Computed values

[r2SCAN+U] BaCr2NiO8 in R-3, No. 148: 298 K rms displacement ⟨u_c²⟩^(1/2) of barium atoms = 0.116 angstrom, rms vibrational amplitude of barium in a direction perpendicular to c at 298 K = 0.098 angstrom, 298 K rms displacement ⟨u_c²⟩^(1/2) of nickel atoms = 0.090 angstrom, rms vibrational amplitude of nickel in a direction perpendicular to c at 298 K = 0.077 angstrom, 298 K rms displacement ⟨u_c²⟩^(1/2) of chromium atoms = 0.084 angstrom, rms vibrational amplitude of chromium in a direction perpendicular to c at 298 K = 0.075 angstrom
[r2SCAN] Al4As4SeZn in R3m, No. 160: 298 K rms displacement ⟨u_c²⟩^(1/2) of selenium atoms = 0.085 angstrom, rms vibrational amplitude of selenium in a direction perpendicular to c at 298 K = 0.095 angstrom
[r2SCAN+U] LiCrW2O8 in C2/c: r.m.s. amplitude of vibration of tungsten parallel to the a axis at 298 K = 0.062 angstrom, u_rms(W) along b at 298 K = 0.058 angstrom, 298 K rms displacement ⟨u_c²⟩^(1/2) of tungsten atoms = 0.052 angstrom, r.m.s. amplitude of vibration of oxygen parallel to the a axis at 298 K = 0.075 angstrom, u_rms(O) along b at 298 K = 0.077 angstrom, 298 K rms displacement ⟨u_c²⟩^(1/2) of oxygen atoms = 0.073 angstrom
[r2SCAN] Ba2H6Mg in P-3m1, No. 164: 298 K rms displacement ⟨u_c²⟩^(1/2) of barium atoms = 0.092 angstrom, rms vibrational amplitude of barium in a direction perpendicular to c at 298 K = 0.096 angstrom, 298 K rms displacement ⟨u_c²⟩^(1/2) of magnesium atoms = 0.117 angstrom, rms vibrational amplitude of magnesium in a direction perpendicular to c at 298 K = 0.089 angstrom, 298 K rms displacement ⟨u_c²⟩^(1/2) of hydrogen atoms = 0.162 angstrom, rms vibrational amplitude of hydrogen in a direction perpendicular to c at 298 K = 0.165 angstrom
[r2SCAN] Sr2BiIn3O8 in R3m: 298 K rms displacement ⟨u_c²⟩^(1/2) of strontium atoms = 0.085 angstrom, rms vibrational amplitude of strontium in a direction perpendicular to c at 298 K = 0.091 angstrom, 298 K rms displacement ⟨u_c²⟩^(1/2) of bismuth atoms = 0.085 angstrom, rms vibrational amplitude of bismuth in a direction perpendicular to c at 298 K = 0.086 angstrom, 298 K rms displacement ⟨u_c²⟩^(1/2) of indium atoms = 0.088 angstrom, rms vibrational amplitude of indium in a direction perpendicular to c at 298 K = 0.077 angstrom
[r2SCAN] CsGe4Li12Na3O16 in I4/m, No. 87: 298 K rms displacement ⟨u_c²⟩^(1/2) of cesium atoms = 0.098 angstrom, rms vibrational amplitude of cesium in a direction perpendicular to c at 298 K = 0.100 angstrom, 298 K rms displacement ⟨u_c²⟩^(1/2) of sodium atoms = 0.149 angstrom, rms vibrational amplitude of sodium in a direction perpendicular to c at 298 K = 0.156 angstrom, 298 K rms displacement ⟨u_c²⟩^(1/2) of lithium atoms = 0.106 angstrom, rms vibrational amplitude of lithium in a direction perpendicular to c at 298 K = 0.117 angstrom
[r2SCAN] CuFO3Sb in P-1, No. 2: r.m.s. amplitude of vibration of copper parallel to the a axis at 298 K = 0.100 angstrom, u_rms(Cu) along b at 298 K = 0.087 angstrom, 298 K rms displacement ⟨u_c²⟩^(1/2) of copper atoms = 0.069 angstrom, r.m.s. amplitude of vibration of antimony parallel to the a axis at 298 K = 0.067 angstrom, u_rms(Sb) along b at 298 K = 0.073 angstrom, 298 K rms displacement ⟨u_c²⟩^(1/2) of antimony atoms = 0.061 angstrom
[r2SCAN+rVV10] CaCs2Te4Th in P2/m, No. 10: r.m.s. amplitude of vibration of thorium parallel to the a axis at 298 K = 0.104 angstrom, u_rms(Th) along b at 298 K = 0.093 angstrom, 298 K rms displacement ⟨u_c²⟩^(1/2) of thorium atoms = 0.106 angstrom, r.m.s. amplitude of vibration of tellurium parallel to the a axis at 298 K = 0.117 angstrom, u_rms(Te) along b at 298 K = 0.115 angstrom, 298 K rms displacement ⟨u_c²⟩^(1/2) of tellurium atoms = 0.114 angstrom